First-principles data

ωB97X-D3(BJ) predicts that the gas-phase ligand exchange InCl3 + Si(CH3)3(N(CH3)2) → In(N(CH3)2)Cl2 + SiCl(CH3)3 has a r(In–Cl) of the reacting bond in the first reactant of 2.28 angstrom, a MBO(In–Cl) for the reacting bond in the first reactant of 1.06, a Hirshfeld charge of In in the first reactant of 0.67 e, a reacting Si-N bond distance in reactant 2 of 1.74 angstrom, a Mayer bond order of the reacting Si-N bond in the second reactant of 1.07 and a Hirshfeld partial charge on the Si atom of the second reactant of 0.41 e.